{"compound": "hydroxylated hexagonal La2O3(0001), with 10.0 OH per nm²", "system": "band of the O-H stretch of OH bonded to two La (one mode per cell) at the reacting site after the step O-H* + HfCl4 → O-HfCl3* + HCl, 1.2 nm² cell", "method": "DFT-PBEsol", "remark": "not checked against measurements; one of several forms of this termination; the product may have lower forms", "infrared intensity (per cell, field normal to the surface) [km/mol]": 7.6}
{"compound": "Cl on the O site of an amorphous Al2O3 film stacked between Ru(0001) electrodes", "system": "in a-Al2O3, 8.4 Å from the outermost atomic plane of the electrode at interface 1, coordinated by 3 Al, 10.5×10¹³ cm⁻²", "method": "DFT-HSE06", "remark": "one site in one model; includes another atom's leaving its site; run without spin", "charge state at the electrode's Fermi level [e]": 1, "number of Bader electrons that the electrode gains from the defect": 0.35, "length of the Cl atom's shortest bond, to Al [Å]": 2.250, "Bader charge of the Cl atom [e]": -0.85}
{"compound": "α-cristobalite SiO2(101) with 4.9 single silanols per nm²", "system": "band of the O-H stretch of OH bonded to Si (one mode per cell) at the reacting site before the step O-SiMe3* + SiH(NMe2)3 → O-SiH(NMe2)2* + SiMe3(NMe2) (earlier: SiMe3(NMe2) binds at O-H and loses NMe2 as HNMe2), 1.6 nm² cell", "method": "DFT-PBEsol", "remark": "such values missed their lab check in r2SCAN+rVV10", "harmonic wavenumber [cm-1]": 3652}
{"compound": "gaseous Mo(NCMe)2", "system": "name: bis(acetonitrile)molybdenum", "method": "B2GP-PLYP-D3(BJ)//ωB97X-D3(BJ)", "remark": "not checked against measurements; spin-contaminated", "anion vertical detachment energy [eV]": 1.90}
{"compound": "amorphous oxide of In and Zn in the atomic ratio 2:1", "system": "O atom (bonded to 2 In and 2 Zn; 3.58 Å from the defect) at an O vacancy (charge +2; the missing O was bonded to 4 In; nearest metals In at 2.4 Å, In at 2.4 Å, In at 2.7 Å, In at 2.9 Å and Zn at 3.6 Å)", "method": "DFT-r2SCAN", "remark": "not checked against measurements; a learned potential made the glass; without the cell's charged background, about 0.2 eV higher per unit of positive charge; with the core hole its sign may differ", "initial-state O 1s binding-energy shift (relative to its element's mean in the defect-free film) [eV]": 0.34, "initial-state O 1s binding-energy shift (relative to the same atom without the defect) [eV]": -0.30}
{"compound": "O vacancy near the interface of HfO2/SiO2 on Si(001) (model 2)", "system": "depth 3.7 Å into a-HfO2 from the second SiO2–HfO2 interface (interface 3), bonded to 3 Hf", "method": "DFT-r2SCAN", "remark": "one site in one model; one charge is only metastable; the same calculation in HSE06 missed its lab check", "transition level above valence band of Si (+1/0) [eV]": 0.86}
{"compound": "amorphous TiO2", "system": "reaction Ti-O + CH3OH → Ti-OCH3 + H-O of one molecule with one Ti-O bond, at one 2.08 Å bond picked for a low transition state, with the attacked Ti bonded to 5 O, and the leaving O to 2 Ti at an angle of 143° to the bond", "method": "transition-state theory on r2SCAN+rVV10", "remark": "not checked against measurements; a learned potential made the glass; other bonds change too; may be several orders of magnitude too high; the search is unsure in glasses with a metal; the attacked bond doesn't fully break; no tunnelling or back reaction", "log10 of the rate constant in s⁻¹ (once the molecule is beside the bond, 25 °C)": 11.3, "log10 of the rate per bond in s⁻¹ (in equilibrium with the gas at 1 bar, 25 °C)": 2.3}
{"compound": "w-aluminum nitride", "system": "Hf_Al–Be_Al complex, charge -1, spin 1/2, about C1 symmetry, nucleus: N with 4 Al at 1.87 to 1.90 Å, 3.5 Å from the atom with the most spin", "method": "r2SCAN on HSE06 geometries", "quadrupole coupling eQVzz/h of ¹⁴N [MHz]": -0.12, "net spin on the atom (in its Voronoi cell) [electrons]": 0.040}
{"compound": "first intermediate in the aqueous cleavage of the Ga-O bond of Ga(OH)2(H2O)-OSn(OH)3 (a cluster model of an oxide of In, Ga, Zn or Sn, such as IGZO or ITO) by HF2⁻", "system": "3 further explicit waters, etchant at 1 mol/L, a path on which the metal first binds the new group; at this point: with the bond whole and a new group other than water on the metal", "method": "ωB97M-V/SMD//B3LYP-D4", "Ga-O Wiberg bond order (bond to the leaving group)": 0.43, "intrinsic atomic orbital charge on the central Ga [e]": 1.32, "intrinsic atomic orbital charge on the leaving O [e]": -0.84, "Ga-F Wiberg bond order (new bond)": 0.48}
{"compound": "gas-phase dissociative electron attachment e⁻ + V(NtBu)F3 → VF3⁻ + NtBu", "method": "r2SCAN-D4//ωB97X-D3(BJ)", "remark": "not checked against measurements", "thermochemical threshold energy at 0 K [eV]": 2.67}
{"compound": "distorted form of the adsorbate-free c-TaN(100) surface", "system": "surface Ta atom (bonded to 5 N, and to O of the adsorbate; 0.5 Å below the adsorbate-free surface's top heavy atom) beside reacted SOCl2 (split into OS (on Ta) and 2 × Cl (on Ta)), adsorbed at an areal density of 0.65/nm²", "method": "PBEsol ΔSCF on r2SCAN+rVV10 geometries", "remark": "its lab check passed, but had no case like this; the thin slab distorts; the surface is metastable, as it has a lower form; the slab is probably too thin, so it may be 0.4 eV off; its calibration, in a metal, may not carry over; other products may be lower", "core-level Ta 4f7/2 binding energy (from the Fermi level, calibrated to one measured line) [eV]": 23.88}
{"compound": "RhAl (CsCl prototype), Σ3 (112)[1-10] symmetric tilt grain boundary, Ge on Al site", "system": "Γ = 1/0.87 atoms/nm²", "method": "DFT-PBEsol", "remark": "not checked against measurements", "Rice-Wang change in the work of separation per solute atom (negative if embrittling) (solute at its most stable site on either fracture surface) [eV]": -1.00}